At the PBEsol level, coherently strained Pb on W(100) (remark: the same calculation in r2SCAN+rVV10 missed its lab check on wetting) shows a formation energy per atom of monolayer 1 relative to the unstrained bulk metal (negative = wetting) of -1.34 eV, an incremental formation energy per atom of layer 2 vs. unstrained bulk metal of 0.08 eV, a Δγ for the first monolayer, bulk-metal reference of -2.16 J m-2 and an energy per atom to bury the first monolayer beneath the top substrate layer of 4.48 eV.

According to harmonic transition-state theory on optB88-vdW//rev-vdW-DF2, hydrogen loss from adsorbed SiH3 (SiH3* → SiH2* + H*) on the Ni/Si-terminated NiSi(010) slab with bulk axes b < a < c (remark: the same calculation in rev-vdW-DF2 missed its lab check on barriers) has a log10(k_rev/s⁻¹) at 300 °C, per site at unit coverages of 3.2.

At the r²SCAN+rVV10 level, 2D SnS (monolayer, SnS prototype) (at +4% biaxial strain, in a form with the cell's two metals shifted opposite ways, on the polar form's lattice) (remark: not checked against measurements) shows a ΔE vs. the polar structure of 98.34 meV per 4-atom cell.

According to ωB97M-V/SMD//B3LYP-D4, the reaction of H3PO4 with Si(NH2)3–N(CH3)2 (model compound for SiCN) that cleaves the Si–N linkage in aqueous solution (3 added explicit waters, c(etchant) = 1 mol/L, along the associative path) (remark: this method missed its lab check; the change with temperature is unreliable; probably overstates the barrier, as another protonated group would leave first; ωB97M-V's Si-N barriers are far below those from measured etch rates) has a Gibbs free energy barrier at 80 °C (largest rise from the reactants or any preceding minimum) of 48.2 kJ mol⁻¹, a log10 of the per-bond transition state theory rate in s⁻¹ at 80 °C in 1 M etchant of 5.7, a Gibbs free energy barrier at 160 °C (largest rise from the reactants or any preceding minimum) of 48.0 kJ mol⁻¹ and a log10 of the per-bond transition state theory rate in s⁻¹ at 160 °C in 1 M etchant of 7.2.

At the r²SCAN with a full core hole level, an O atom (neighbours In at 2.06 Å (which has 5 O), In at 2.06 Å (6 O), In at 2.14 Å (5 O), In at 2.64 Å (6 O)) in low-density amorphous structure of InGaZnO4 at 5.24 grams per cubic centimetre (defect-free quenched configuration #3, spectral broadening 1 eV, measured ZnO peak used as the energy calibration standard) (remark: not checked against measurements; a learned potential made the glass) shows an oxygen K-edge photoabsorption cross section at peak 1 of 3 of 1.15 Mb, an O K-edge XANES peak height (absolute cross section, 2nd of 3 peaks) of 0.72 Mb and a maximum cross-section of the 3rd of 3 peaks in the O K-edge absorption spectrum of 0.38 Mb.

At the rev-vdW-DF2//r²SCAN+rVV10 level, the reaction La* + 3 F* + 2 NMe3(g) → La vacancy + LaF3(NMe3)2(g) at a top La atom (originally bonded to 9 F) on LaF3 (0001) (1.33 nm² surface cell) (remark: not checked against measurements) shows a total reaction energy per atom removed of 3.40 eV.

According to LAK on r²SCAN geometries, InGaZnO4 (R3m) with Sn on 6.25% of the In sites (7.7×10²⁰ cm⁻³) (crystal with Ga and Zn in separate layers, periodic array of neutral dopants, at the undoped r2SCAN lattice, no spin-orbit coupling) (remark: not checked against measurements) has a scattering potential of the dopant for conduction electrons (product of cell volume and r.m.s. matrix element, wave vector change 0.60 Å⁻¹, 1.09 eV from the band edge) of 45 eV Å³.

According to PBEsol + Boltzmann transport, N-adsorbed Ru2Al3(110) surface in the Os2Al3 structure, 1 N atom per cell (slab supercell with a 155 Å² surface area per side) (remark: the same calculation in r2SCAN missed its lab check on pure metals) has a drift-momentum loss fraction 1 − p on electron scattering (specular = 0) of 0.528, a dρ/d(1/t) per surface in the thick-film limit, averaged over transport directions of 26.13 μΩ cm nm, a dρ/d(1/t) per surface in the thick-film limit, J ∥ [1-10] of 22.58 μΩ cm nm, a dρ/d(1/t) per surface in the thick-film limit, J ∥ [001] of 29.72 μΩ cm nm, a non-specular (diffuse) scattering cross section per defect of 21.1 Å² and a Δ(ρd) at 1 defect/nm², relative to the clean surface of 10.44 μΩ cm nm.